First-principles data

Within DFT-r2SCAN, C on O's site with added H near the interface of amorphous Al2O3 on amorphous In3GaZn2O8 (5.3 Å into the amorphous In3GaZn2O8 from interface 1) (remark: one site in one model; shallow levels aren't counted; the passivant doesn't stay bonded at the defect; includes a wider rearrangement of the stack; its depth differs with its charge) is found to have a most stable charge state over the full EF range of the a-In3GaZn2O8 bandgap of 7 e.